Calculated properties

## InSc3N4 (#187)
DFT-PBE results
hole mass (harmonic mean over directions): 0.289 m_e

## SnSi5Ge6 (#6)
DFT-PBE results
remark: doubtful: the gap is so narrow that the bands may be inverted
hole mass (harmonic mean over directions): 0.101 m_e

## RbNaPb2Br6 (P4/mmm)
DFT (LDA) results
hole mass (harmonic mean over directions): 0.109 m_e

## LaNbO4 (P-4m2)
DFT-r2SCAN results
remark: doubtful
hole mass (harmonic mean over directions): 5.944 m_e